First-principles data

DFT-r2SCAN run on InGaZnO4 with an amorphous structure, In atom (with a share of the trapped electrons; neighbours O at 2.10, 2.23, 2.25, 2.36 and 2.44 Å; nearest metal In at 2.79 Å; 5.1 Å from the defect) at interstitial H (charge -1; as a hydroxyl; nearest metals Zn at 2.4 Å, Ga at 2.5 Å, Ga at 2.5 Å, In at 2.7 Å and Zn at 3.2 Å) (remark: such values missed their lab check, which had only other elements; a learned potential made the glass; metals trap two of the electrons, and in HSE06 such forms are almost never as stable as charge +1; includes a lasting rearrangement of the glass) finished: ¹¹⁵In NMR quadrupolar coupling parameter C_Q = -287 MHz, EFG tensor asymmetry = 0.79